First-principles data

[DD-RSH-CAM] monoclinic Sr2Ge3O8 (C2/m, monoclinic), Ge-site Sb, site 4h at 0 0.26 0.5: (+1/-1) transition level above the valence band = 5.38 eV, (+1/-1) transition level below the conduction band = 1.09 eV
[r2SCAN+rVV10 with HSE06 band edges] cubic CdSc2Se4 (Fd-3m, cubic): p-type limit of EF − EV = -0.20 eV, n-type pinning energy below the conduction band minimum = -0.57 eV
[r²SCAN] UPdSn (P63/mmc), (11-20) surface, ending in UPdSn over UPdSn: specific surface energy = 1.23 J/m2
[r2SCAN with HSE06 band edges] Li3AlF6 (Pna21), interstitial Al, in the growth that favours it most (remark: further charges may be stable): E_f(q = -3, EF = E_VBM) = 34.86 eV